First-principles data

Sb2TiFeO6 in Pmm2 by RPBE (remark: not the ground state) => net moment 0.40 μB per atom
Ag6GeWS8 in Pm by PET-OMat-S (machine-learned potential) => volume 23.5 Å³ per atom
Na2TaNbO6 in R-3 by GGA-PBE (remark: doubtful) => mean electron mass 0.48 electron masses
wurtzite lithium fluoride in P6_3mc, +1% (0001) biaxial strain by GGA-PBEsol => energy relative to the unstrained cell 0.270 meV/atom, mean in-plane stress, positive in tension 0.630 GPa
β-trigermanium tetranitride, -1.5% (0001) biaxial strain by GGA-PBEsol => lowest optical phonon at the zone centre (negative if imaginary) 104.0 cm⁻¹, mean electronic relative permittivity 5.114
In2CO in P4/mmm by MACE-MPA-0 (machine-learned potential) => energy of formation -0.02 eV per atom
Ge2Sb2SeTe4 in Cm by GGA-PBEsol => energy of formation -0.08 eV per atom
YScGaN3 in P3m1, [11-20] axis strained uniaxially by -1% by HSE => theoretical band gap 1.81 eV
magnesium diiodide in R-3m, -2.4% (0001) biaxial strain by PBE+D4 => lowest optical phonon at the zone centre (negative if imaginary) 66.22 cm⁻¹
tetragonal lanthanum carbide by r²SCAN (remark: without LO-TO splitting) => top optical phonon 1689 cm⁻¹
Mg2AsBr in R3m, at 6 GPa by PET-OMat-S (machine-learned potential) => lowest optical phonon at the zone centre (negative if imaginary) 50.65 cm⁻¹
β-trisilicon tetranitride, +2.4% (0001) biaxial strain by MACE-MPA-0+D3(BJ) (machine-learned potential) => energy relative to the unstrained cell 19.92 meV/atom, mean in-plane stress, positive in tension 12.36 GPa
Pt3Hg3Ga2 in Pmm2 by GGA-PBEsol => density 15.19 g/cm³, mean distance to the nearest neighbour 2.653 Å, lattice constant a 3.973 Å, lattice constant b 6.622 Å, lattice constant c 5.513 Å, mean distance from the Hg site to its 12 nearest neighbours 3.034 Å
Al2PAs in P3m1, +3% (0001) biaxial strain by GFN1-xTB (tight binding) (remark: without LO-TO splitting) => top optical phonon 376 cm⁻¹
Sn2TiTaO6 in Pmm2, +1% biaxial strain in the (001) plane by r²SCAN => density of states within about 0.2 eV of the Fermi level 0.312 states/eV per atom, energy relative to the unstrained cell 1.759 meV/atom, mean in-plane stress, positive in tension 1.729 GPa
MnFePd3Ni3 in Amm2 by optB88-vdW => net moment 1.18 μB per atom